First-principles data

Q: What does r2SCAN+U give for cubic Cu3O12Os4 (Im-3)?
A: The cell volume per atom is 10.7 Å³/atom.